Simulation summary

At the PET-OMAD-S (machine-learned potential) level, a sheet of P2Se3 (-1% uniaxial strain in its plane, at right angles to a shortest lattice vector) shows a strain energy per atom of 0.485 meV atom⁻¹ and a σ$_{2D}$ (uniaxial, tensile positive) of -0.299 N/m.
At the MACE-MPA-0 (machine-learned potential) level, Hf$_{4}$ZrN$_{5}$ (No. 166) (+1% uniaxial strain parallel to [11-20]) shows a strain energy per atom of 1.097 meV atom⁻¹ and an applied uniaxial stress (σ > 0 for tension) of 2.991 GPa.
According to r2SCAN, EuBi$_{3}$ (No. 123) (+0.75% biaxial strain parallel to (001)) (remark: doubtful: the k-mesh, or the interpolation on it, may be too coarse) has a strain energy per atom of 0.505 meV atom⁻¹ and a direction-averaged in-plane stress σ$_{ip}$ (positive for tension) of 0.203 GPa.
According to rigid-ion Morse (force field), Mg$_{2}$ZnO$_{3}$ (No. 164) (+0.8% uniaxial strain parallel to [0001]) has a strain energy per atom of 0.516 meV atom⁻¹ and an applied uniaxial stress (σ > 0 for tension) of 2.211 GPa.
According to EAM (force field), γ-TiCu (No. 129) (+0.8% uniaxial strain parallel to [100]) has a strain energy per atom of 0.017 meV atom⁻¹ and an applied uniaxial stress (σ > 0 for tension) of 0.119 GPa.
At the rev-vdW-DF2 level, GeBiSb$_{3}$Te$_{7}$ (No. 156) (-1.6% uniaxial strain parallel to [1-100]) shows a strain energy per atom of 1.526 meV atom⁻¹ and an applied uniaxial stress (σ > 0 for tension) of -0.902 GPa.
According to PBE, CdZnSeTe (No. 160) (+1.6% equibiaxial strain in (0001), other strain components zero) has a strain energy per atom of 4.458 meV atom⁻¹ and a direction-averaged in-plane stress σ$_{ip}$ (positive for tension) of 1.570 GPa.
At the GFN1-xTB (tight binding) level, Ga$_{4}$Al$_{2}$P$_{5}$As (No. 25) (-1% uniaxial strain parallel to [010]) shows a strain energy per atom of 0.682 meV atom⁻¹ and an applied uniaxial stress (σ > 0 for tension) of -0.995 GPa.
At the rev-vdW-DF2 level, GeBi$_{2}$Sb$_{2}$Te$_{7}$ (No. 164) (+3% biaxial strain parallel to (0001)) shows a strain energy per atom of 11.37 meV atom⁻¹ and a direction-averaged in-plane stress σ$_{ip}$ (positive for tension) of 1.826 GPa.
According to SevenNet-0 (machine-learned potential), Ni$_{2}$CuSn (No. 160) (+2% equibiaxial strain in (0001), other strain components zero) has a strain energy per atom of 9.149 meV atom⁻¹ and a direction-averaged in-plane stress σ$_{ip}$ (positive for tension) of 5.392 GPa.
At the GFN1-xTB (tight binding) level, In$_{3}$AlN$_{4}$ (No. 160) (-0.8% biaxial strain parallel to (0001)) shows a strain energy per atom of 0.906 meV atom⁻¹ and a direction-averaged in-plane stress σ$_{ip}$ (positive for tension) of -1.157 GPa.
At the MACE-MPA-0 (machine-learned potential) level, Mn$_{2}$CoCuSb$_{2}$ (No. 115) (+3% biaxial strain parallel to (100)) shows a strain energy per atom of 14.17 meV atom⁻¹ and a direction-averaged in-plane stress σ$_{ip}$ (positive for tension) of 4.035 GPa.
At the r2SCAN level, CaHf$_{2}$O$_{5}$ (No. 63) (-0.75% biaxial strain parallel to (001)) shows a strain energy per atom of 1.763 meV atom⁻¹ and a direction-averaged in-plane stress σ$_{ip}$ (positive for tension) of -2.399 GPa.
At the PET-MAD-S 1.6 (machine-learned potential) level, Ta$_{2}$Nb$_{3}$VN$_{6}$ (No. 156) (+1% uniaxial strain parallel to [1-100]) shows a strain energy per atom of 1.677 meV atom⁻¹ and an applied uniaxial stress (σ > 0 for tension) of 4.994 GPa.
According to PBEsol, LiLaSb$_{2}$ (No. 129) (-1.5% biaxial strain parallel to (001)) has a strain energy per atom of 3.273 meV atom⁻¹ and a direction-averaged in-plane stress σ$_{ip}$ (positive for tension) of -1.605 GPa.
According to EAM (force field), Fe3Ni2 (Fmmm) (+1% biaxial strain in the (001) plane) has a strain energy per atom of 2.494 meV atom⁻¹ and a direction-averaged in-plane stress σ$_{ip}$ (positive for tension) of 3.480 GPa.
At the revTPSS level, zinc-blende InSb (No. 216) (+3% biaxial strain parallel to (001)) shows a strain energy per atom of 9.094 meV atom⁻¹ and a direction-averaged in-plane stress σ$_{ip}$ (positive for tension) of 1.512 GPa.
According to PET-OMat-S (machine-learned potential), EuGeN2 (P3m1) (+2% biaxial strain in the (0001) plane) has a strain energy per atom of 2.532 meV atom⁻¹ and a direction-averaged in-plane stress σ$_{ip}$ (positive for tension) of 0.729 GPa.
At the PBE level, t-ZrO$_{2}$ (+1.5% biaxial strain parallel to (001)) shows a strain energy per atom of 7.945 meV atom⁻¹ and a direction-averaged in-plane stress σ$_{ip}$ (positive for tension) of 7.521 GPa.
At the PET-MAD-S 1.6 (machine-learned potential) level, TlAlSe$_{2}$ (No. 140) (+2.25% equibiaxial strain in (100), other strain components zero) shows a strain energy per atom of 6.796 meV atom⁻¹ and a direction-averaged in-plane stress σ$_{ip}$ (positive for tension) of 1.719 GPa.
According to PET-OMat-S (machine-learned potential), Sr$_{2}$MgOsO$_{6}$ (No. 225) ([110]–[001] shear strain: +4.5%) has a strain energy per atom of 5.601 meV atom⁻¹ and a τ of 3.167 GPa.
At the PBE level, marcasite FeTe2 (Pnnm) (-1% uniaxial strain along [010]) shows a strain energy per atom of 1.447 meV atom⁻¹ and an applied uniaxial stress (σ > 0 for tension) of -2.179 GPa.
At the rigid-ion Morse (force field) level, MgZnO$_{2}$ (No. 156) (+3% equibiaxial strain in (0001), other strain components zero) shows a strain energy per atom of 19.39 meV atom⁻¹ and a direction-averaged in-plane stress σ$_{ip}$ (positive for tension) of 8.133 GPa.
According to PET-OMat-S (machine-learned potential), MgZn$_{3}$O$_{4}$ (No. 156) (-2.4% biaxial strain parallel to (11-20)) has a strain energy per atom of 7.554 meV atom⁻¹ and a direction-averaged in-plane stress σ$_{ip}$ (positive for tension) of -3.925 GPa.
According to PBE+D3(BJ), Bi$_{4}$S$_{3}$Te$_{3}$ (No. 8) (+2.4% equibiaxial strain in (100), other strain components zero) has a strain energy per atom of 10.15 meV atom⁻¹ and a direction-averaged in-plane stress σ$_{ip}$ (positive for tension) of 2.215 GPa.
According to PET-OMAD-S (machine-learned potential), La$_{4}$Y$_{2}$O$_{9}$ (No. 12) (+0.8% biaxial strain parallel to (001)) (remark: doubtful: it relaxed to a cell whose proportions differ from the given one's by over 8%) has a strain energy per atom of 1.157 meV atom⁻¹ and a direction-averaged in-plane stress σ$_{ip}$ (positive for tension) of 1.486 GPa.
According to CHGNet 0.3.0 (machine-learned potential), PtNi$_{2}$Al$_{3}$ (No. 42) (+2.4% uniaxial strain parallel to [100]) has a strain energy per atom of 2.930 meV atom⁻¹ and an applied uniaxial stress (σ > 0 for tension) of 2.941 GPa.
According to MACE-MPA-0 (machine-learned potential), tetragonal perovskite SrRuO$_{3}$ (No. 140) (-0.8% biaxial strain parallel to (001)) has a strain energy per atom of 0.871 meV atom⁻¹ and a direction-averaged in-plane stress σ$_{ip}$ (positive for tension) of -1.402 GPa.
According to GFN1-xTB (tight binding), Sn$_{2}$Si$_{3}$Ge$_{5}$ (No. 119) (+2.4% biaxial strain parallel to (001)) has a strain energy per atom of 7.988 meV atom⁻¹ and a direction-averaged in-plane stress σ$_{ip}$ (positive for tension) of 2.096 GPa.
At the MEAM (force field) level, MnFe$_{5}$Ni$_{6}$ (No. 123) (-2% biaxial strain parallel to (001)) shows a strain energy per atom of 9.958 meV atom⁻¹ and a direction-averaged in-plane stress σ$_{ip}$ (positive for tension) of -7.179 GPa.
According to PBE, HfSiS (P4/nmm) (+2% biaxial strain in the (001) plane) has a strain energy per atom of 11.42 meV atom⁻¹ and a direction-averaged in-plane stress σ$_{ip}$ (positive for tension) of 5.323 GPa.
According to MACE-MPA-0 (machine-learned potential), Ba$_{2}$CoSe$_{2}$O$_{6}$Cl$_{2}$ (No. 58) (-1% uniaxial strain parallel to [010]) has a strain energy per atom of 0.266 meV atom⁻¹ and an applied uniaxial stress (σ > 0 for tension) of -0.451 GPa.